Calculated properties

compound  space group  system  functional  result
Ti5Si(100)  Cmmm  9.8 Å thick  vdW-DF-cx  work function 3.36 eV
Cs2RbI3  Immm  -  PBEsol  hole conductivity effective mass (directional harmonic mean) 1.126 m0; G_Hill 4.70 GPa; Hill-averaged Young's modulus 12.25 GPa; Hill-averaged Poisson ratio 0.303; longitudinal acoustic velocity (polycrystalline average) 2.093 km/s